Computed values

According to r2SCAN meta-GGA, Cd-doped GaAlAs2 (P-4m2, 6.25% of Al sites substituted, 6.8×10²⁰ cm⁻³) (ordered alloy, periodic array of neutral dopants, at the undoped r2SCAN lattice) (remark: the same calculation in HSE06 missed its lab check) has a spin-orbit-induced change in the Drude effective mass of the dopant-free host with the same number of holes in rigid bands of 23 %. At the r2SCAN meta-GGA level, GaAlAs2 (P-4m2) with Te on 3.12% of the As sites (6.8×10²⁰ cm⁻³) (ordered alloy, periodic array of neutral dopants, at the undoped r2SCAN lattice) (remark: the same calculation in HSE06 missed its lab check) shows a change in optical m* on switching on spin-orbit coupling for the pristine host in the rigid-band approximation (RBA) at the same n-type carrier density of 0.0 %. According to r2SCAN meta-GGA, c-SrTiO3:Y (Pm-3m) with Y_Sr on 12.5% of Sr sites, 2.1×10²¹ cm⁻³ (periodic array of neutral dopants, at the undoped r2SCAN lattice) (remark: the same calculation in HSE06 missed its lab check; forms that distort the whole host were lower) has a change in optical m* on switching on spin-orbit coupling for the pristine host in the rigid-band approximation (RBA) at the same n-type carrier density of 0.0 %.